Within r2SCAN meta-GGA, C on Si's site next to Cl on C's site in 4H-SiC (P63mc) (on the hexagonal site of C and the quasi-cubic site of Si, net spin 1 μB at charge +2 and 0 μB at charge +1, in a metastable form at charge +2) (remark: such values missed their lab check) is found to have an emission linewidth at 0 K for electron capture by the +2 charge state of 0.32 eV and a PL FWHM (0 K, hole capture, initial charge +1) of 0.56 eV.